Simulation summary

r2SCAN+rVV10 gives Ag2 Cl6 Na1 Tl1 (R3) a distance to the next valence band of 0.00 eV. r2SCAN+rVV10 predicts that Ga2 Hg1 S2 Te2 (C2) has a distance to the next valence band of 0.22 eV. r2SCAN+rVV10 predicts that C₁₃H₁₃ClN₂O (P1̄) has a distance to the next valence band of 0.07 eV. r2SCAN+rVV10 gives C₁₅H₂₀ClNO₃ (P1̄) a distance to the next valence band of 0.00 eV. r2SCAN meta-GGA predicts that Bi1 O3 Y1 (R3̄) has a distance to the next valence band of 0.01 eV. r2SCAN meta-GGA predicts that O6 Sc1 Ta1 Zr1 (P4₂nm) has a distance to the next valence band of 0.25 eV. r2SCAN meta-GGA predicts that F7 Fr1 Tl2 (Cmmm) has a distance to the next valence band of 0.00 eV. r2SCAN meta-GGA predicts that O12 Sr4 Ti3 Zr1 (P4/mmm) has a distance to the next valence band of 0.00 eV. r2SCAN meta-GGA gives monoclinic Li₃BN₂ a distance to the next valence band of 0.00 eV. r2SCAN meta-GGA gives La3Sc2Ga3O12 (Ia-3d) a distance to the next valence band of 0.00 eV. r2SCAN meta-GGA gives Ca1 Mg1 Si1 (P2₁/m) a distance to the next valence band of 0.01 eV. r2SCAN+rVV10 predicts that C₈H₁₇BrN₂ (P2₁) has a distance to the next valence band of 0.00 eV.